First-principles data

tetragonal Tl2Cu4Co2S5 (I4/mmm) by r²SCAN → maximum local magnetic moment 1.99 μ_B, J_s 0.00 T, spin polarization ratio at the Fermi energy (absolute value) 0.00 %, E(lowest non-FM order) − E(FM) -28.8 meV per magnetic atom
CdI2-type SiS2 (P-3m1) by r2SCAN+rVV10 → modulus of rigidity (G) 32 GPa, elastic modulus 79 GPa
AgCu2SbS4 (I-42m) by r2SCAN+rVV10 → calculated density 4.90 g/cm³, energy above the lowest-energy combination of other phases 27 meV/atom, cohesive energy per atom 3.57 eV per atom
orthorhombic Mg2Cd3S5 (Cmc2_1) by r2SCAN+rVV10 → net spin moment 0.00 μB per atom
trigonal Nb4Ge3 (P-3m1) by r²SCAN → calculated E_gap 0.00 eV
orthorhombic vanadium(III) oxyfluoride (VOF) (Fdd2) by r2SCAN+U → calculated density 4.72 g/cm³, energy above the lowest-energy combination of other phases 19 meV/atom; vs experimental value: VOF (rutile, P42/mnm): density 4.46 g/cm³ (directly observed density)
tetragonal BaMnCoGa2P (P4/nmm) by r²SCAN → heat of formation -0.53 eV per atom
Sc2CrMoN4 (Cc) by r2SCAN+U → compression modulus 229 GPa